DFT results

- Co3Cu (Imm2): EAM (force field) Debye temperature Θ_D from the average sound velocity 403.3 K
- CoAgCu4 (Amm2), 1 + 1 superlattice: MACE-MPA-0 (machine-learned potential) Debye temperature Θ_D from the average sound velocity 306.2 K
- InGa3N2As2 (P-4m2): PET-OMat-S (machine-learned potential) Debye temperature Θ_D from the average sound velocity 314.6 K
- Ga2TeSSe (Cc): PET-OMAD-S (machine-learned potential) Debye temperature Θ_D from the average sound velocity 199.0 K